Calculated properties

An As dopant on a Bi site in Bi2Sb2Te3 (space group R-3m, no. 166) (sublattice concentration 1/8) was studied in DFT-PBEsol, where its energy of substitution equals 0.13 eV.
Within DFT-PBEsol, a Pt dopant on a Mg site in bridgmanite (magnesium metasilicate) (space group Pnma, no. 62) (sublattice concentration 1/8) is found to have an energy of substitution of 9.15 eV.
Within DFT-HSE06, a Sn dopant on an In site in scandium indium gallium nitride (Sc3InGaN5) (space group R3m, no. 160) (sublattice concentration 1/4) (remark: doubtful: it includes the strain energy of another functional's geometry) is found to have an energy of substitution of 0.64 eV.
Within DFT-PBEsol, a Ge dopant on a Bi site (5-fold site) in Sr-Pd-Bi compound SrPd2Bi2 (space group P-1, no. 2) (sublattice concentration 1/12) is found to have an energy of substitution of -0.32 eV.